Simulation summary

Crystal	Symmetry	Functional	Remark	Result
Fe$_{3}$Be$_{2}$Ge	#164	DFT (r2SCAN)	-	maximum local magnetic moment 2.51 Bohr magnetons; magnetisation μ$_{0M}$ 1.26 T; spin polarization ratio at the Fermi energy (absolute value) 56 %; energy by which FM order is favored over the best competing order 16 meV per magnetic atom
CaCoO3	P21/c	r2SCAN+U	the magnetic order is undecided	maximum local magnetic moment 2.38 Bohr magnetons; magnetisation μ$_{0M}$ 0.65 T; energy by which FM order is favored over the best competing order 0.0 meV per magnetic atom